Task: estimate the HSE06@PBE result for a (110)-oriented surface of antifluorite Li₂S (Fm3̄m) (22.1 Å film).
Answer: ionisation energy 6.13 eV

Q: What does DFT-HSE06 give for a (010)-oriented surface of Mg₃ZnO₄ (Cm) (6.6 Å film)?
A: The ionisation energy is 6.55 eV.

Q: What does LDA+U give for a sheet of CrSCl (Pmmn) (1 layer)?
A: The ionisation energy is 6.91 eV.

Task: estimate the DFT-HSE06 result for a sheet of W₂SnS₅Te (Cm) (1 layer) (remark: doubtful).
Answer: ionisation energy 6.16 eV